When Hf4GaN2 (No. 63) is calculated with the RPA on the rivals' mixture (on r²SCAN's orbitals), the energy above the rivals' mixture by the RPA is 55 meV per atom.
When Mo5GeB2 (No. 140) is calculated with the RPA on the rivals' mixture (on r²SCAN's orbitals), the energy above the rivals' mixture by the RPA is 14 meV per atom.